DFT results

amorphous SiO₂ surface with an OH density of 4.1 nm⁻², MoCl5 adsorbed on a full inhibitor layer of bis(dimethylamino)dimethylsilane (bound by SiMe2(NMe2)2 + H* → SiC4H12N* + C2H7N; 2.1 per nm²), less one molecule per cell,, A = 1.45 nm² per cell | transition-state theory on rev-vdW-DF2//r²SCAN+rVV10 (remark: not checked against measurements; a better pose may have been missed; one patch of a glass that a learned potential made; the reference layer relaxed to a lower form; the slab has a lower form; with estimated vibrations) | Arrhenius activation energy of molecular desorption (400 °C): 0.64 eV | log10 of the rate constant of molecular desorption in s⁻¹ (250 °C): 11.3 | log10 of the rate constant of molecular desorption in s⁻¹ (400 °C): 12.8